Simulation summary

compound & functional & remark & result \\
\hline
melt-quenched amorphous Al0.46Hf0.31Si0.18Ti0.05O1.77 & r2SCAN+rVV10 & a learned potential made the glass & mass density ρm 5.112 g cm⁻³; Young's modulus (Y) 125.316 GPa; mean cation coordination number 4.991; average distance between bonded atoms 1.904 Å; energy of formation from the elements -3.324 eV/atom \\
amorphous Sn56Hf23Al21 oxide & r2SCAN+rVV10 & a learned potential made the glass & Cahill-Watson-Pohl minimum thermal conductivity at T = 300 K 0.99 W m⁻¹ K⁻¹; Cahill minimum lattice thermal conductivity κ_min at high temperature 1.1 W m⁻¹ K⁻¹; longitudinal acoustic velocity 5.19 km s⁻¹; shear wave speed 2.77 km s⁻¹ \\
melt-quenched amorphous Ta0.58Ti0.3Nb0.12O2.35 & DFT (r2SCAN) & a learned potential made the glass & εs 21.934 \\
melt-quenched amorphous Al0.51Ti0.49O1.745 & r2SCAN with HSE06's shift & a learned potential made the glass & computed Tauc band gap 4.143 eV; n (λ = 633 nm) 2.072 \\
melt-quenched amorphous In0.69Zn0.31O1.34 & r2SCAN+rVV10 & a learned potential made the glass; this method failed its lab check; its conductivities tend to be low & κAF at 100 K 0.470 W m⁻¹ K⁻¹; κAF at 150 K 0.616 W m⁻¹ K⁻¹; κAF at 200 K 0.715 W m⁻¹ K⁻¹; κAF at 250 K 0.781 W m⁻¹ K⁻¹; κAF at 400 K 0.879 W m⁻¹ K⁻¹; κAF at 500 K 0.907 W m⁻¹ K⁻¹ \\
melt-quenched amorphous Si-H (35 at.% H, balance Si, 2.146 g/cc) & r2SCAN+rVV10 & a learned potential made the glass & Cahill-Watson-Pohl minimum thermal conductivity at T = 300 K 1.1 W m⁻¹ K⁻¹; Cahill minimum lattice thermal conductivity κ_min at high temperature 1.4 W m⁻¹ K⁻¹; longitudinal acoustic velocity 6.94 km s⁻¹; shear wave speed 3.85 km s⁻¹ \\
melt-quenched amorphous As0.31Te0.5Se0.19 & r2SCAN+rVV10 & a learned potential made the glass & dielectric constant (electronic part) 15.0; ε(0) 27.1 \\
amorphous Hf44Y31Al25 oxide & r2SCAN+rVV10 & a learned potential made the glass & cv (harmonic, 100 K) 0.145 J/g·K; cv (harmonic, 150 K) 0.220 J/g·K; cv (harmonic, 200 K) 0.281 J/g·K; cv (harmonic, 250 K) 0.327 J/g·K; cv (harmonic, 300 K) 0.360 J/g·K; cv (harmonic, 400 K) 0.404 J/g·K \\